Simulation summary

Calculations on the reaction SiHF2* → SiHF* + F* on Ir(100) with harmonic transition-state theory on RPBE//rev-vdW-DF2 (remark: only an estimate, as no saddle converged; further bonds break past the saddle) yield a lg(k_fwd/s⁻¹) at 200 °C of 3.8, a lg(k_fwd/s⁻¹) at 300 °C of 5.4, a lg(k_fwd/s⁻¹) at 400 °C of 6.5 and a log10 of the reverse rate constant in s⁻¹ at 300 °C, per site at unit coverages of 12.6. With r²SCAN on HSE06 geometries, we obtain for Mg on B's site next to Mg on B's site in BN in F-43m (charge -1, spin 1/2, about C2v symmetry, nucleus: N with 3 B at 1.51 to 1.53 Å and 1 Mg at 1.84 Å, 2.75 Å from the atom with the most spin, mean of 2 alike) (remark: in a test radical the isotropic part was over 25% off the all-electron value) an isotropic ¹⁴N hfcc of 7.03 MHz and a dipolar hyperfine coupling T of ¹⁴N (A∥ = A_iso + 2T) of 6.45 MHz. With PBEsol on HSE06 geometries, we obtain for an O vacancy with added 2 H (charge +4; 2.1 Å into the amorphous In3GaZn2O8 from the interface; nearest its centre are H at 1.5 Å, H at 1.6 Å and O at 1.9 Å) in a stack of amorphous HfO2 on amorphous In3GaZn2O8 (remark: atoms' shifts narrowly missed their lab check; one small model of the interface; includes a wider rearrangement of the stack; the passivant doesn't stay bonded at the defect) a defect-induced Ga 2p core-level binding-energy shift without final-state effects, for an individual atom 3.8 Å from the defect centre of 1.14 eV. Calculations on a Si-on-As substitution neighboring a Ga-on-As antisite (SiAs–GaAs) in GaAs (minimum-energy configuration at every charge state) with DD-r²SCAN (remark: the spin is unsure) yield a lowest principal value of the elastic dipole tensor for q = +1, EF = E_VBM (positive = expansive) of -1.8 eV, an intermediate principal value of the elastic dipole tensor (positive = expansive) for charge state +1, Fermi level at the VBM of 5.1 eV and a most positive principal value of the elastic dipole tensor for charge state +1, Fermi level pinned at the VBM (positive for an expansive defect) of 5.3 eV.